DFT-r2SCAN gives GeN₂Zn (R3m, rhombohedral) a c44 of 72.97 GPa, a ν (Hill average) of 0.283, an isotropic aggregate V_P of 6.840 km/s, an isotropic aggregate V_S of 3.760 km/s and a Debye temperature from elastic wave velocities of 552.3 K.

SevenNet-l3i5 (machine-learned potential) gives Al₂GaIn₂P₅ (R3m, rhombohedral) a c44 of 31.12 GPa, a ν (Hill average) of 0.261, an empirically estimated Vickers hardness of 5.451 GPa, an isotropic aggregate V_P of 5.505 km/s, an isotropic aggregate V_S of 3.130 km/s and a Debye temperature from elastic wave velocities of 364.8 K.